{"compound": "Pd3In", "space_group": "Pm-3m", "system": "-0.8% uniaxial strain along [110]", "method": "SevenNet-0 (machine-learned potential)", "lowest zone-centre optic mode frequency (negative when imaginary) [1/cm]": 102.5}
{"compound": "tetragonal Rb₂SeCl₄IBr", "space_group": "I4mm", "system": "+1.2% (110) biaxial strain", "method": "HSE06", "calculated minimum vertical band gap [eV]": 2.849}